Q: What does r2SCAN+rVV10 give for tetragonal P42/nmc ZrO2 with Ti substituting 9.38% of the cations (0 GPa, Zr29Ti3O64 quasirandom supercell, single configuration) (remark: not checked against measurements)?
A: The shortest edge of the pseudocubic cell is 5.060 Å, the middle edge of the pseudocubic cell is 5.070 Å and the longest edge of the pseudocubic cell is 5.218 Å.